First-principles data

polar orthorhombic (Pca21) Hf$_{0.5}$Zr$_{0.5}$O$_{2}$ with Ce on 12.5% of the cation sites ((001) film at -2% biaxial strain, one quasi-random Hf14Zr14Ce4O64 cell, uniform polarization reversal with oxygen crossing the cation planes, through Pbcm) was studied in HSE06 on r2SCAN+rVV10 geometries, where its theoretical VBM–CBM gap (at the transition state) equals 3.9 eV.
a silicon dangling bond back-bonded to three nitrogen atoms near the interface of Si$_{3}$N$_{4}$ with the (1$\bar{1}$00) surface of GaN (5.0 Å into the amorphous Si3N4 from interface 2) was studied in DFT-HSE06 (remark: one site in one model; one charge is only metastable; this method missed its lab check; includes rebonding), where its E$_{T}$,vert(-1→0) − E$_{V}$(GaN) equals 1.77 eV, its Franck-Condon shift in the final state of the -1 → 0 charge transition equals 1.65 eV and its mass-weighted displacement ΔQ between charge states 0 and -1 equals 9.6 amu^½ Å.
Al(dmap)(CH3)2 adsorbed on Al-terminated Ni2Al3(10-11) (dmap: 1-dimethylamino-2-propoxide) was studied in r2SCAN+rVV10//rev-vdW-DF2 (remark: the same calculation in rev-vdW-DF2 missed its lab check), where its adsorbate binding energy (negative = attractive) equals -1.64 eV and its ΔE$_{f}$ (vs. Al(s), CH$_{4}$(g), H$_{2}$O(g), NH$_{3}$(g), H$_{2}$(g)) equals 3.15 eV.
Cleavage through a sheet of Cr on Ti sites in the (100) plane of TiN (space group Fm-3m) (2.79 Cr per nm² or 1 per 4 primitive cells of the plane, neutral cell, cut between atomic planes 2.12 Å apart, with Ti and N outermost on both sides) was studied in RPBE on rescaled r2SCAN geometries (remark: not checked against measurements), where its change in unrelaxed cleavage energy per Cr atom with respect to the pristine crystal equals -0.39 eV, its rigid-block cohesive strength estimated at the separation of maximum traction in r2SCAN equals 26.5 GPa and its relative change in cohesive strength vs. the pure crystal (estimated at the r2SCAN peak-stress separation) equals -1.7 %.
The etch step F2(g) → F (on a further Si) + F (on the site's own Si), with the surface's Ge-Si and Si-Ge parted (the first reaction of F2 near the Si-Si back bond of (*Ge)(*Si)SiF2; once the site has reacted with 1 F2) on fluorine-passivated Si$_{0.5}$Ge$_{0.5}$(100)-2×1 surface with a single F bonded to every dimer atom (at a site with one Si that starts bonded to F at 1.59, F at 1.59, Si at 2.34 and Ge at 2.38 Å, 1.22 nm² cell) was studied in RPBE//r2SCAN+rVV10 (remark: r2SCAN+rVV10 missed its lab check on barriers; another bond may react more easily; one random arrangement of the alloy; the saddle may be that of another motion), where its activation energy E$_{a}$ with respect to the adsorbed reactant state equals 0.03 eV, its relative TS energy (separated reactants = 0) equals 0.22 eV, its E$_{a}$ (reverse) equals 6.31 eV and its effective barrier (largest energy rise from an earlier to a later state along the pathway) equals 0.22 eV.
an adsorbed P atom on the Pt(111) surface (2.1 P atoms/nm², most stable site) was studied in rev-vdW-DF2 (remark: this method missed its lab check on pure metals), where its E$_{ads}$(P) vs. PH$_{3}$(g) − 3/2 H$_{2}$(g) (exothermic if < 0) equals -2.43 eV.
Within binary-encounter-Bethe (BEB) theory on G0W0 levels//ωB97X-D3(BJ), gaseous InO(OH) (name: hydroxooxoindium) (remark: not checked against measurements) is found to have a total electron-impact ionization cross section Q$_{ion}$(70 eV) of 8.21 Å², a total electron-impact ionization cross section Q$_{ion}$(100 eV) of 8.33 Å², a total electron-impact ionization cross section Q$_{ion}$(200 eV) of 7.18 Å², a total electron-impact ionization cross section Q$_{ion}$(500 eV) of 4.56 Å² and a total electron-impact ionization cross section Q$_{ion}$(1000 eV) of 2.87 Å².
Within DFT-HSE06, the Au$_{i}$ defect in ZB gallium arsenide (net spin 1 μB at charge 0 and 0 μB at charge -1, in a metastable form at charge -1) (remark: one charge is never the lowest (negative U); such values missed their lab check) is found to have a PL FWHM (0 K, hole capture, initial charge -1) of 0.10 eV.
The etch step (*Ge)2Ge(OH)2 + HF(g) → (*Ge)GeF(OH)2 + *GeH (HF breaking the Ge-Ge back bond; once the site has reacted with 1 H2O) on Ge(111), with one H on each top Ge atom (1.25 nm² cell) was studied in transition-state theory on rev-vdW-DF2//r2SCAN+rVV10 (remark: r2SCAN+rVV10 missed its lab check on barriers; a higher saddle may lie on the way), where its log10(r/s⁻¹) for barrier crossing per vacant site from the gas at 1 Torr and 25 °C equals -14.7, its log10(r/s⁻¹) for barrier crossing per vacant site from the gas at 1 Torr and 250 °C equals -7.3, its log10(r/s⁻¹) for barrier crossing per vacant site from the gas at 1 Torr and 600 °C equals -3.3, its decadic logarithm of the barrier-crossing rate constant in s⁻¹ from the adsorbed state at 25 °C equals -13.5, its decadic logarithm of the barrier-crossing rate constant in s⁻¹ from the adsorbed state at 250 °C equals -2.1 and its decadic logarithm of the barrier-crossing rate constant in s⁻¹ from the adsorbed state at 600 °C equals 4.0.
An In atom (neighbours O at 2.03, 2.08, 2.09 and 2.20 Å; nearest metal Zn at 3.10 Å; 2.44 Å from the defect) at an O vacancy (charge +2; the missing O was bonded to 1 In, 1 Ga and 1 Zn; nearest metals Zn at 2.3 Å, In at 2.4 Å, Ga at 2.6 Å, In at 3.0 Å and In at 3.2 Å) in amorphous In-Ga-Zn-O (In:Ga:Zn = 2:3:1) was studied in DFT-r2SCAN (remark: not checked against measurements; a learned potential made the glass; includes a lasting rearrangement of the glass; without the cell's charged background, about 0.2 eV higher per unit of positive charge; with the core hole its sign may differ), where its initial-state In 1s core-level binding energy shift relative to the In average in the defect-free film equals 1.19 eV and its change in the atom's initial-state In 1s binding energy on introducing the defect equals 0.80 eV.
Within optB88-vdW on rev-vdW-DF2 geometries, an ordered monolayer of the phosphonic acid C12H27O3P (R-PO(OH)2 → RPO3H* + ½ H2, R = dodecyl) on clean Al(111) single-crystal surface (4.84 molecules per nm², 1 per cell) (remark: not checked against measurements; a thicker slab binds a little more weakly) is found to have a SAM formation energy per molecule vs the unfunctionalized surface and gas-phase precursor (negative if exothermic) of -3.94 eV.
Within PBEsol ΔSCF on r2SCAN geometries, the (F$_{O}$ + Ca$_{La}$) complex in rhombohedral lanthanum aluminate (charge 0, atom: O with 2 Al at 1.88 to 1.89 Å, 1 Ca at 2.52 Å and 3 La at 2.56 to 2.78 Å, 2.5 Å from the defect) (remark: such values missed their lab check) is found to have a ΔBE(O 1s) vs. defect-free bulk of -0.07 eV.
Within transition-state theory on r2SCAN+rVV10, the reaction W-O + H2 → W-H + H-O of one molecule with one W-O bond in WO$_{3}$ in non-crystalline form (at one 2.02 Å bond picked as typical, with the attacked W bonded to 5 O, and the leaving O to 2 W at an angle of 170° to the bond) (remark: not checked against measurements; a learned potential made the glass; its cells are open ones, with large voids; the search is unsure in glasses with a metal; reducing the cations instead may be far more favourable; rough, as the saddle's unstable mode wasn't resolved; the attacked bond doesn't fully break; no tunnelling or back reaction) is found to have an intrinsic rate constant at 400 °C with the molecule in place at the bond (log10 of the value in s⁻¹) of -5.2, a lg r at 400 °C (reaction frequency r per bond in s⁻¹, gas uptake equilibrated at 1 bar) of -7.6, an intrinsic rate constant at 900 °C with the molecule in place at the bond (log10 of the value in s⁻¹) of 0.8 and a lg r at 900 °C (reaction frequency r per bond in s⁻¹, gas uptake equilibrated at 1 bar) of -1.6.
Within HSE06 on r2SCAN geometries, an O atom (bonded to 4 In at 2.10 to 2.25 Å) in a-In-Zn-O (cation ratio In:Zn = 5:1) (defect-free, quenched sample 7) (remark: such values missed their lab check; a learned potential made the glass) is found to have a C_Q(¹⁷O) of 0.82 MHz.
the 8-formula-unit perovskite BaZrO$_{3}$ cell containing 2 Y in place of Ba and 1 vacant Ba site (lowest arrangement found, stress-free, space group Pmm2, pseudocubic axes a ≤ b ≤ c) was studied in DFT (LDA) (remark: the same calculation in r2SCAN+rVV10 missed its lab check), where its a-axis soft-mode frequency equals 242 1/cm, its soft phonon frequency for polarization along b equals 209 1/cm, its soft-mode wavenumber along c equals 201 1/cm, its a-axis soft-mode contribution normalized to the a-axis ionic dielectric constant equals 0.23, its soft-mode fraction of the ionic dielectric constant along b equals 0.11 and its relative weight of the soft mode in the phonon part of the permittivity (E ∥ c) equals 0.13.
N on O's site near the interface of amorphous Al2O3 on ZnO(11-20) (2.3 Å into the ZnO from interface 1) was studied in TASK (remark: one site in one model; a metastable level in HSE06; the same calculation in HSE06 missed its lab check), where its trap energy E$_{T}$ − E$_{V}$ for the +2/+1 transition, with respect to the ZnO valence band equals 0.89 eV.